Compound, Symmetry, System, Method, Lattice thermal conductivity [W/(m K)], Isotopically pure lattice thermal conductivity [W/(m K)], Lattice thermal conductivity in 100 nm grains [W/(m K)], Lattice thermal diffusivity [mm²/s], Isochoric heat capacity [MJ/(m³ K)], Heat capacity weighted anharmonic linewidth percent of frequency
orthorhombic Ag3Sm2CsTe5, "Cmcm, no. 63", at 300 K, r2SCAN+rVV10, 0.76, 0.76, 0.59, 0.58, 1.30, 5.4